Simulation summary

With HISS, we obtain for Liᵢ-S_O in alpha-quartz silica (total spin moment of 1 μB in the 0 charge state and 0 μB in the -1 charge state) (remark: one charge is never the lowest (negative U); this method missed its lab check) an E(0/−) - E_VBM of 6.31 eV and an E_CBM - E(0/−) of 2.66 eV.
With r²SCAN+rVV10//rev-vdW-DF2, we obtain for the reaction Al(CH3CH(CH2)CH3)* → Al* + CH3CH(CH2)CH3* on Al/Cu-terminated θ-CuAl2(101) (remark: this method puts whole depositions too far uphill) a ΔE of reaction with adsorbates at infinite separation of -0.02 eV.
Calculations on interstitial H near the interface of SiO2 on relaxed Si0.75Ge0.25(001) (5.8 Å into the amorphous SiO2 from interface 2, bonded to 1 O at charge +1, bonded to 1 Si at charge -1, Fermi level at the VBM of Si0.75Ge0.25, against H2 molecules) with r²SCAN (remark: one site in one model; not checked against measurements) yield an E_f (q = 0) of 2.33 eV.
Calculations on H interstitial in amorphous In-Ga-Zn-O (In:Ga:Zn = 5:1:6) (162-atom supercell, sample 6) with HSE06 (relaxed in HSE06) + transition-state theory with r²SCAN prefactors (remark: a learned potential made the glass; the activation energy is too high, to judge by measurements) yield an effective activation energy of defect diffusion, charge state +1, 100 to 400 °C of 0.87 eV and a log10 of the Arrhenius prefactor of the diffusivity in cm²/s for charge +1 between 100 and 400 °C of -2.1.
Calculations on V_O-Cl_O in theta-alumina (in the lowest-lying minimum on its diffusion path) with DD-r²SCAN (remark: a rival form or path lies close; not checked against measurements) yield a V_rel (q = +1, EF = VBM) of 6.7 Å³ and a relaxation volume of the defect with charge +1, electron chemical potential at the CBM of 13.9 Å³.
Calculations on the As–C complex, with As substituting for Si and C sitting off-center in the Ni vacancy, in NiSi (nickel monosilicide) [No. 62] (isostructural with MnP, 96 sites per supercell, pair at 4.22 Å with a nominal site separation of 3.48 Å, coordination shells sharing no host atoms, 4 silicon and 1 nickel atoms around the carbon) with r²SCAN (remark: not checked against measurements; may include binding to the vacancy beside C; the interaction reaches far, so further shells and periodic images may matter) yield a binding energy Eb (positive values indicate an attractive interaction) of -0.083 eV.
With r²SCAN, we obtain for an ordered alloy with lithium at a site fraction x = 1/16 on the copper sublattice of Cu (copper) [No. 225] (charge-neutral Cu₁₅Li supercell (Im-3m) under uniaxial tensile stress along [110]) a [001] lateral strain at a longitudinal tensile strain of 8.8% of -8.7 % and a [001] lateral strain at a longitudinal tensile strain of 10% of -10.4 %.
With B3LYP-D4/C-PCM, we obtain for aqueous H₃PO₄ cleaving the Si-O bond of Si(C(CH₃)₃)(OH)₂-OSiH₃ (low-k film or silane monolayer, cluster model) (3 additional explicit water molecules, 1 M etchant, associative mechanism) (remark: this method missed its lab check) a Gibbs free energy increase at 25 °C between the two points that define the ωB97M-V barrier of 95.1 kJ/mol.
With r²SCAN, we obtain for IrTa [No. 51] (remark: not checked against measurements; the lattice has imaginary phonons at 295 K in one or more functionals) a ballistic conductance per unit area across the (111) plane of 0.956 ×10¹⁵ S/m² and a mean ballistic G/A, averaged over all planes of 0.844 ×10¹⁵ S/m².
Calculations on a Ga atom (bonded to 5 O; 3.79 Å from the defect) at interstitial H (charge -1; as H on metal; nearest metals Zn at 1.6 Å, Zn at 1.8 Å, Zn at 2.9 Å, In at 3.3 Å and Ga at 3.5 Å) in non-crystalline In–Ga–Zn oxide with [In]:[Ga]:[Zn] = 1:2:1 with LAK on r²SCAN geometries (remark: such values missed their lab check; a learned potential made the glass; usually not the lowest form at this charge; includes a lasting rearrangement of the glass) yield a ⁷¹Ga quadrupolar coupling constant C_Q of 34.1 MHz.
With HSE06-D3//r²SCAN+rVV10, we obtain for PH3 adsorbed on amorphous Si3N4 with 4.3 F and 4.3 NH per nm² (coverage 0.86 per nm², intact) (remark: not checked against measurements; one small patch, and a learned potential made the glass; the surface is metastable, as it has a lower form) an energy of adsorption, negative when adsorption is favorable of -0.44 eV.
With LAK on r²SCAN geometries, we obtain for an O atom (bonded to 4 In; 3.69 Å from the defect) at interstitial H (charge -1; as H on metal; nearest metals In at 1.8 Å, In at 2.0 Å, In at 2.9 Å, In at 3.1 Å and In at 3.1 Å) in amorphous In₂O₃ (remark: such values missed their lab check; a learned potential made the glass; usually not the lowest form at this charge; includes a lasting rearrangement of the glass) a ¹⁷O C_Q of 1.46 MHz.